First-principles data

monoclinic HfO2, W_Hf-Sr_Hf pair, charge -1, spin 1/2, about C1 symmetry, nucleus: O with 3 Hf at 2.08 to 2.37 Å, 1 W at 2.23 Å and 1 O at 2.33 Å, 2.23 Å from the atom with the most spin; DD-PBE0 on HSE06 geometries; isotropic ¹⁷O hyperfine coupling a -1.51 MHz; axial ¹⁷O hyperfine coupling b (A∥ = a + 2b) -3.11 MHz; quadrupole coupling eQVzz/h of ¹⁷O -2.07 MHz; net spin on the atom (in its Voronoi cell) 0.025 electrons
cubic In2O3, N_O-Al_In pair, charge 0, spin 1/2, on the In site with 6 O at a mean 2.18 Å, about C1 symmetry, nucleus: O with 1 Al at 2.01 Å and 3 In at 2.21 to 2.26 Å, 2.68 Å from the atom with the most spin; r2SCAN on HSE06 geometries (remark: in a test radical the isotropic part was over 25% off the all-electron value); isotropic ¹⁷O hyperfine coupling a -22.4 MHz; axial ¹⁷O hyperfine coupling b (A∥ = a + 2b) -11.9 MHz
antiferrodistortive TiSrO3, Cd_Ti defect, charge -1, spin 1/2, about C1 symmetry, nucleus: O with 1 Ti at 1.79 Å, 1 Cd at 2.15 Å and 4 Sr at 2.62 to 2.99 Å, 4.87 Å from the atom with the most spin; DD-PBE0 on HSE06 geometries (remark: this charge is never the stable one; some of the distortion may be the host's own); isotropic ¹⁷O hyperfine coupling a -4.50 MHz; axial ¹⁷O hyperfine coupling b (A∥ = a + 2b) -2.31 MHz; quadrupole coupling eQVzz/h of ¹⁷O -0.93 MHz; net spin on the atom (in its Voronoi cell) 0.012 electrons
monoclinic ZrO2 (#14), Ta_Zr-Cl_O pair, charge +1, spin 1/2, on the O site with 3 Zr at a mean 2.09 Å, about C1 symmetry, nucleus: O with 1 Ta at 2.09 Å and 3 Zr at 2.17 to 2.26 Å, 2.09 Å from the atom with the most spin; DD-PBE0 on HSE06 geometries; isotropic ¹⁷O hyperfine coupling a -1.72 MHz; axial ¹⁷O hyperfine coupling b (A∥ = a + 2b) -3.58 MHz; quadrupole coupling eQVzz/h of ¹⁷O 1.07 MHz; net spin on the atom (in its Voronoi cell) 0.031 electrons